Computed values

Sr2Ca4PbSiO2 (space group I4/mmm) was studied in r2SCAN meta-GGA, where its density equals 4.29 g/cm³, its energy above competing phases equals 58 meV/atom, its cohesive energy equals 4.13 eV/atom and its states at Fermi level equals 0.01 per eV per atom.
Hf2Zr7InC8Sb (space group P3m1) was studied in r2SCAN meta-GGA, where its density equals 7.88 g/cm³, its energy above competing phases equals 24 meV/atom, its cohesive energy equals 7.17 eV/atom and its states at Fermi level equals 0.25 per eV per atom.
Within r2SCAN meta-GGA, Ga2 La6 Pt1 (space group P-62m) is found to have a density of 7.28 g/cm³, an energy above competing phases of 31 meV/atom, a cohesive energy of 4.50 eV/atom and a states at Fermi level of 0.67 per eV per atom.
Within r2SCAN meta-GGA, Ag1 Au1 Pt4 (space group Cm) is found to have a density of 18.86 g/cm³, an energy above competing phases of 31 meV/atom, a cohesive energy of 4.84 eV/atom and a states at Fermi level of 1.16 per eV per atom.
C3 Ti5 V1 (space group C2/m) was studied in r2SCAN meta-GGA, where its density equals 4.72 g/cm³, its energy above competing phases equals 58 meV/atom, its cohesive energy equals 6.36 eV/atom and its states at Fermi level equals 0.57 per eV per atom.
Within r2SCAN meta-GGA, Nd2LuPt2 (space group R-3) is found to have a density of 11.25 g/cm³, an energy above competing phases of 17 meV/atom and a states at Fermi level of 0.85 per eV per atom.
Within r2SCAN+rVV10, N2 Sb1 Ta1 (space group R-3m) is found to have a density of 9.42 g/cm³, an energy above competing phases of 241 meV/atom, a cohesive energy of 5.79 eV/atom and a states at Fermi level of 0.26 per eV per atom.
Sc2OSe2 (space group C2/m) was studied in r2SCAN meta-GGA, where its density equals 4.32 g/cm³, its energy above competing phases equals 44 meV/atom and its cohesive energy equals 5.75 eV/atom.
Ba1 Cd1 Te2 (space group Pnma) was studied in r2SCAN meta-GGA, where its density equals 5.54 g/cm³, its energy above competing phases equals 48 meV/atom and its cohesive energy equals 3.21 eV/atom.
Within r2SCAN+rVV10, Ag1 Cl6 Na4 (space group Cc) is found to have a density of 2.71 g/cm³, an energy above competing phases of 51 meV/atom and a cohesive energy of 3.08 eV/atom.
Cd1 F6 Sn1 (space group P4_2/n) was studied in r2SCAN+rVV10, where its density equals 4.63 g/cm³, its energy above competing phases equals 15 meV/atom and its cohesive energy equals 3.93 eV/atom.
Within r2SCAN meta-GGA, Mg7 Na6 Pt16 (space group Fm-3m) is found to have a density of 11.00 g/cm³, an energy above competing phases of 222 meV/atom, a cohesive energy of 4.20 eV/atom and a states at Fermi level of 0.39 per eV per atom.
Within r2SCAN+U+rVV10, copper(I) perrhenate (space group P-3) is found to have a density of 5.12 g/cm³ and an energy above competing phases of 80 meV/atom. In experiments on CuReO4 (phase not stated), the density is 5.7 g/cm³.
Cr2 Ta1 (space group P6_3/mmc) was studied in r2SCAN meta-GGA, where its density equals 11.53 g/cm³, its energy above competing phases equals 72 meV/atom, its cohesive energy equals 4.91 eV/atom and its states at Fermi level equals 0.76 per eV per atom. When it is measured, the density is 11.2 g/cm³ (C14).
Within r2SCAN+D4, Hf1 Te6 Th2 (space group R-3) is found to have a density of 6.92 g/cm³ and an energy above competing phases of 64 meV/atom.
Ca2 Mn1 Mo7 Na1 O32 Sr5 (space group P-4) was studied in r2SCAN+rVV10, where its density equals 4.46 g/cm³, its energy above competing phases equals 28 meV/atom and its cohesive energy equals 5.79 eV/atom.
Within r2SCAN meta-GGA, Ba25 F54 Sn1 (space group P1) is found to have a density of 4.75 g/cm³, an energy above competing phases of 33 meV/atom and a cohesive energy of 5.34 eV/atom.
Na1 Si1 Te2 (space group P-42_1c) was studied in DFT (PBEsol), where its density equals 3.90 g/cm³ and its energy above competing phases equals 49 meV/atom.
As1 Te2 (space group P-3m1) was studied in optB86b-vdW, where its density equals 6.54 g/cm³, its energy above competing phases equals 52 meV/atom and its states at Fermi level equals 0.62 per eV per atom.
Within r2SCAN meta-GGA, As6 K1 Te2 Th3 Y4 (space group P6_3/mmc) is found to have a density of 6.65 g/cm³, an energy above competing phases of 26 meV/atom, a cohesive energy of 5.24 eV/atom and a states at Fermi level of 0.33 per eV per atom.
Within r2SCAN meta-GGA, beryllium molybdate (space group P3_121) is found to have a density of 3.28 g/cm³, an energy above competing phases of 4 meV/atom and a cohesive energy of 5.83 eV/atom.
Within r2SCAN meta-GGA, Ba2 Hf3 O8 (space group C2/m) is found to have a density of 7.31 g/cm³, an energy above competing phases of 104 meV/atom and a cohesive energy of 7.11 eV/atom.
Within r2SCAN+rVV10, dicalcium stannide (space group P-62m) is found to have a density of 3.45 g/cm³, an energy above competing phases of 32 meV/atom and a cohesive energy of 3.37 eV/atom. When Ca2Sn (Pnma) is measured, the density is 3.47 g/cm³ (single crystal, 273 K).
N2 Se2 Zn1 Zr2 (space group R3m) was studied in r2SCAN meta-GGA, where its density equals 5.94 g/cm³, its energy above competing phases equals 104 meV/atom and its cohesive energy equals 5.41 eV/atom.
Cd4 Cu2 Ga3 Li1 S10 (space group C2) was studied in r2SCAN meta-GGA, where its density equals 4.31 g/cm³, its energy above competing phases equals 52 meV/atom and its cohesive energy equals 3.37 eV/atom.
Within r2SCAN meta-GGA, O24 P12 W1 (space group C2/m) is found to have a density of 3.32 g/cm³, an energy above competing phases of 68 meV/atom and a cohesive energy of 5.05 eV/atom.
B1 Hf1 In1 (space group P-6m2) was studied in r2SCAN meta-GGA, where its density equals 10.17 g/cm³, its cohesive energy equals 5.60 eV/atom and its states at Fermi level equals 0.411 per eV per atom.
Sr2SnSe4 (space group Ama2) was studied in r2SCAN+rVV10, where its density equals 4.79 g/cm³, its energy above competing phases equals 13 meV/atom and its cohesive energy equals 4.12 eV/atom.
Within r2SCAN meta-GGA, Al1 Te2 Zr1 (space group P-3m1) is found to have a density of 5.73 g/cm³, an energy above competing phases of 362 meV/atom, a cohesive energy of 3.94 eV/atom and a states at Fermi level of 0.42 per eV per atom.
Ag1 S2 Tm1 (space group Pnma) was studied in r2SCAN meta-GGA, where its density equals 6.45 g/cm³ and its energy above competing phases equals -18 meV/atom.
Zn15InGe15BiSb32 (space group P1) was studied in HSEsol, where its density equals 5.71 g/cm³.
Within r2SCAN+rVV10, Cs2Bi2Ta2WO12 (space group C2/m) is found to have a density of 7.40 g/cm³, an energy above competing phases of 75 meV/atom and a cohesive energy of 5.84 eV/atom.